Computed values

Q: What does ωB97X-D3(BJ) give for the transition state of the gas-phase abstraction Sc(MeCp)3 + CH3 → Sc(cyclo[C(CH2)CHCHCHCH])(MeCp)2 + CH4 (doublet path)?
A: The breaking carbon–hydrogen bond distance is 1.29 Å, the Mayer bond order for the C-H bond being cleaved is 0.57, the bond-forming C···H distance is 1.42 Å and the Mayer bond order between the bond-forming C and H atoms is 0.47.

Task: estimate the ωB97X-D3(BJ) result for the reactant complex of the gas-phase abstraction Ti(CH3CH(CH3)O)4 + OH → Ti(CH3CH(CH3)O)3(CH3C(CH3)O) + H2O (doublet).
Answer: r(C–H) of the scissile bond 1.11 Å, Mayer bond order for the carbon–hydrogen bond that undergoes cleavage in the reaction 0.92, O-H internuclear distance for the bond formed in going from reactants to products 2.77 Å and Mayer bond index of the O-H bond that the reaction creates 0.00

Task: estimate the ωB97X-D3(BJ) result for the gas-phase oxidative addition Ni(PF3)3 + CH4 → NiH(CH3)(PF3)3 (remark: a species has a lower, rearranged form).
Answer: product C-H distance for the bond that was broken 3.48 Å, product Mayer bond order for the broken carbon–hydrogen bond 0.08, interatomic distance R(Ni-C) of the newly created bond in the product 1.99 Å, Mayer bond index for the Ni-C bond formed in the product 0.80, interatomic distance R(Ni-H) of the newly created bond in the product 1.48 Å and Mayer bond index for the Ni-H bond formed in the product 0.67

Q: What does ωB97X-D3(BJ) give for the gas-phase reaction between B(CH3)3 and CF3 yielding B(CH2)(CH3)2 and CHF3 by abstraction?
A: The distance between the newly bonded C and H atoms in the second product is 1.10 Å, the Mayer bond order of the new C-H bond in the second product is 0.99 and the Hirshfeld charge at the C center of the second product is 0.21 e.

Q: What does ωB97X-D3(BJ) give for the reactant complex of the gas-phase abstraction Cu(P(CH3)3)(acac) + H → Cu(P(CH2)(CH3)2)(acac) + H2 (doublet; acac: acetylacetonate)?
A: The r(C–H) of the scissile bond is 1.10 Å, the Mayer bond order for the carbon–hydrogen bond that undergoes cleavage in the reaction is 0.94, the interatomic distance for the H-H bond made in the reaction is 2.78 Å and the MBO(H–H) for the bond made in the reaction is 0.00.

Task: estimate the ωB97X-D3(BJ) result for the gas-phase abstraction Si(CH3)3(N(CH3)2) + CF3 → Si(CH3)3(N(CH2)(CH3)) + CHF3.
Answer: bond length r(C–H) (reactant 1, reacting bond) 1.10 Å, Mayer bond index for the C-H bond that reacts in the first reactant 0.96 and q(C) at the reaction center of reactant 1 (Hirshfeld) -0.07 e

Q: What does ωB97X-D3(BJ) give for the gas-phase abstraction channel Ni(tmeda)Cl2 + Cl → Ni(CH3N(CH3)CH2CHN(CH3)CH3)Cl2 + HCl (tmeda: tetramethylethylenediamine)?
A: The bond length r(C–H) (reactant 1, reacting bond) is 1.11 Å, the Mayer bond index for the C-H bond that reacts in the first reactant is 0.93, the first reactant's Hirshfeld charge on nickel is 0.28 e and the q(C) at the reaction center of reactant 1 (Hirshfeld) is -0.02 e.